Calculated properties

DFT-r2SCAN run on Ag6 Cl1 F3 Mo2 O7 (No. 156) finished: crystallographic density Dx = 6.11 g/cc, formation energy with respect to competing phases = -14 meV/atom, cohesive energy (E_coh) = 4.15 eV atom⁻¹